DFT results

the reaction CH3C(CH2)N* → CH2C(CH2)N* + H* on NiAl(100) by non-spin-polarized r²SCAN+rVV10//rev-vdW-DF2 (remark: the same calculation in rev-vdW-DF2 missed its lab check; these minima needn't be the lowest) => forward barrier height from the neighboring reactant-side minimum to the saddle point 1.009 eV, reverse E_a from the product-side minimum next to the TS 0.170 eV
the reaction AlH(CH3)2I* → AlH(CH3)I* + CH3* on θ-CuAl2(101) by non-spin-polarized r²SCAN+rVV10//rev-vdW-DF2 (remark: the same calculation in rev-vdW-DF2 missed its lab check; these minima needn't be the lowest) => forward barrier height from the neighboring reactant-side minimum to the saddle point 0.325 eV, reverse E_a from the product-side minimum next to the TS 0.663 eV
the reaction C2* → 2 C* on η2-CuAl(001) by non-spin-polarized r²SCAN+rVV10//rev-vdW-DF2 (remark: the same calculation in rev-vdW-DF2 missed its lab check; these minima needn't be the lowest) => forward barrier height from the neighboring reactant-side minimum to the saddle point 2.741 eV, reverse E_a from the product-side minimum next to the TS 1.977 eV